First-principles data

r2SCAN run on amorphous In-Zn oxide (In:Zn = 5:1), In atom (bonded to 6 O at 2.08 to 2.33 Å), defect-free, quenched sample 1 (remark: such values missed their lab check, which had only other elements; a learned potential made the glass) finished: C_Q (e²qQ/h) of ¹¹⁵In = 174 MHz, electric-field-gradient (EFG) asymmetry η = 0.39
HSE06 on r2SCAN geometries run on amorphous In-Ga-Zn oxide (In:Ga:Zn = 2:1:1), In atom (bonded to 6 O at 2.12 to 2.41 Å), defect-free, quenched sample 4 (remark: such values missed their lab check, which had only other elements; a learned potential made the glass; the sign means little, as η is near 1) finished: C_Q (e²qQ/h) of ¹¹⁵In = 138 MHz
r2SCAN run on amorphous 3:1:1 indium-gallium-zinc oxide, In atom (bonded to 5 O and 1 H; to 6 O without the defect; 1.91 Å from the defect) at an O vacancy holding one H (charge -1; as H on metal; the missing O was bonded to 2 In and 1 Zn; nearest metals In at 1.6 Å, In at 2.1 Å, In at 2.2 Å, Zn at 2.6 Å and Zn at 3.1 Å) (remark: such values missed their lab check, which had only other elements; a learned potential made the glass; it may ionize in a larger cell; metals trap two of the electrons, and in HSE06 such forms are almost never as stable as charge +1) finished: C_Q (e²qQ/h) of ¹¹⁵In = 285 MHz, electric-field-gradient (EFG) asymmetry η = 0.35
LAK on r2SCAN geometries run on InGaZnO4 (amorphous, low density, 5.53 g/cm³), In atom (bonded to 5 O; 3.77 Å from the defect) at an O vacancy (charge +2; the missing O was bonded to 2 In, 1 Ga and 1 Zn; nearest metals Zn at 2.2 Å, In at 2.5 Å, In at 2.6 Å, Ga at 3.0 Å and Ga at 3.3 Å) (remark: such values missed their lab check, which had only other elements; a learned potential made the glass; includes a lasting rearrangement of the glass) finished: C_Q (e²qQ/h) of ¹¹⁵In = 314 MHz
HSE06 on r2SCAN geometries run on amorphous 4:1:1 indium-gallium-zinc oxide, In atom (bonded to 4 O; 3.53 Å from the defect) at an O vacancy (charge 0; the missing O was bonded to 3 In; nearest metals In at 1.5 Å, In at 1.9 Å, In at 2.9 Å, In at 3.5 Å and In at 3.7 Å) (remark: such values missed their lab check, which had only other elements; a learned potential made the glass; the structure isn't a minimum in HSE06) finished: C_Q (e²qQ/h) of ¹¹⁵In = -254 MHz
r2SCAN run on amorphous In-Ga-Zn oxide (In:Ga:Zn = 1:3:6), In atom (with a share of the trapped electrons; neighbours O at 2.23, 2.26, 2.33 and 2.43 Å; nearest metal Zn at 2.97 Å; 3.5 Å from the defect) at interstitial H (charge -1; as a hydroxyl; nearest metals Zn at 2.5 Å, Zn at 2.6 Å, In at 2.7 Å, Ga at 3.0 Å and Zn at 3.0 Å) (remark: such values missed their lab check, which had only other elements; a learned potential made the glass; it may ionize in a larger cell; metals trap two of the electrons, and in HSE06 such forms are almost never as stable as charge +1; includes a lasting rearrangement of the glass) finished: C_Q (e²qQ/h) of ¹¹⁵In = -240 MHz, electric-field-gradient (EFG) asymmetry η = 0.51
r2SCAN run on amorphous ternary oxide containing indium and zinc in a mole ratio of 1 to 1, In atom (bonded to 5 O and 1 H; to 5 O without the defect; 2.08 Å from the defect) at an O vacancy holding one H (charge +1; as H on metal; the missing O was bonded to 4 In; nearest metals In at 2.1 Å, In at 2.2 Å, In at 2.2 Å, In at 2.4 Å and Zn at 3.5 Å) (remark: such values missed their lab check, which had only other elements; a learned potential made the glass) finished: C_Q (e²qQ/h) of ¹¹⁵In = -274 MHz, electric-field-gradient (EFG) asymmetry η = 0.32
HSE06 on r2SCAN geometries run on amorphous In-Ga-Zn oxide (In:Ga:Zn = 3:1:2), In atom (bonded to 4 O and 1 H; to 5 O without the defect; 2.17 Å from the defect) at an O vacancy holding two H (charge +2; as one H on metal and a hydroxyl; the missing O was bonded to 2 In and 1 Ga; nearest metals Ga at 1.8 Å, In at 2.2 Å, In at 2.4 Å, Ga at 3.4 Å and Zn at 3.5 Å) (remark: such values missed their lab check, which had only other elements; a learned potential made the glass) finished: C_Q (e²qQ/h) of ¹¹⁵In = 144 MHz
LAK on r2SCAN geometries run on amorphous ternary oxide containing indium and zinc in a mole ratio of 1 to 3, In atom (bonded to 5 O; 3.04 Å from the defect) at interstitial H (charge -1; as H on metal; nearest metals Zn at 1.7 Å, Zn at 1.7 Å, In at 2.6 Å, Zn at 2.8 Å and Zn at 3.0 Å) (remark: such values missed their lab check, which had only other elements; a learned potential made the glass; usually not the lowest form at this charge; includes a lasting rearrangement of the glass) finished: C_Q (e²qQ/h) of ¹¹⁵In = -311 MHz
LAK on r2SCAN geometries run on amorphous 10:1:1 indium-gallium-zinc oxide, In atom (bonded to 5 O at 2.09 to 2.22 Å), sample 1, generated by quenching, no defect introduced (remark: such values missed their lab check, which had only other elements; a learned potential made the glass; the sign means little, as η is near 1) finished: C_Q (e²qQ/h) of ¹¹⁵In = 249 MHz
HSE06 on r2SCAN geometries run on amorphous 1:1:2 indium-gallium-zinc oxide, In atom (bonded to 6 O; 2.70 Å from the defect) at interstitial H (charge -1; as a hydroxyl; nearest metals Ga at 2.5 Å, In at 2.7 Å, Ga at 2.8 Å, In at 3.0 Å and Zn at 3.1 Å) (remark: such values missed their lab check, which had only other elements; a learned potential made the glass; the structure isn't a minimum in HSE06; metals trap two of the electrons, and in HSE06 such forms are almost never as stable as charge +1; includes a lasting rearrangement of the glass) finished: C_Q (e²qQ/h) of ¹¹⁵In = 185 MHz
r2SCAN run on amorphous In-Ga oxide (In:Ga = 1:1), In atom (bonded to 6 O; 3.42 Å from the defect) at an O vacancy holding one H (charge +1; as H on metal; the missing O was bonded to 3 In; nearest metals In at 2.0 Å, In at 2.1 Å, In at 2.5 Å, Ga at 3.2 Å and In at 3.5 Å) (remark: such values missed their lab check, which had only other elements; a learned potential made the glass) finished: C_Q (e²qQ/h) of ¹¹⁵In = -430 MHz, electric-field-gradient (EFG) asymmetry η = 0.48